DFT results

We ran SevenNet-0 (machine-learned potential) on neutral N at an interstitial site in Rh-Al compound RhAl2 in P4/mmm, no. 123 (24-atom host supercell, Al-rich regime) and found that its formation energy E_f is -0.30 eV.

When a neutral vacant Al site in vanadium aluminium carbide MAX phase (supercell size: 32 atoms, reference: pure elements) is calculated with revTPSS (remark: doubtful: it includes the strain energy of another functional's geometry), the formation energy E_f is 3.34 eV.

When a neutral Ge-on-Si antisite (site 1 of 2) in ordered Sn0.2Si0.3Ge0.5 in Cm, no. 8 (supercell size: 30 atoms, reference: pure elements) is calculated with PET-OMAD-S (machine-learned potential), the formation energy E_f is -0.05 eV.

We ran GGA-PBE on a neutral Y vacancy in rock-salt YN in Fm-3m (32-atom cell, N-rich) and found that its formation energy E_f is 4.99 eV.

When a neutral N interstitial in AuAg3 in Cmmm (32-atom cell, Au-rich) is calculated with LDA (remark: doubtful), the formation energy E_f is 3.30 eV.

When a neutral vacant Mo site (next to 6 Se) in a sheet of WMo2S2Se4 (supercell size: 27 atoms, reference: pure elements) is calculated with GGA-PBE, the formation energy E_f is 5.73 eV.

When a neutral Zr vacancy in ZrNi4Zn in F-43m (24-atom cell, from the pure elements) is calculated with PET-OMat-S (machine-learned potential), the formation energy E_f is 4.06 eV.

We ran optB88-vdW on a neutral vacant Mo site in molybdenum platinum silicide (MoPt2Si3) in Pmc21, no. 26 (supercell size: 24 atoms, reference: pure elements) (remark: doubtful: it includes the strain energy of another functional's geometry) and found that its formation energy E_f is 2.04 eV.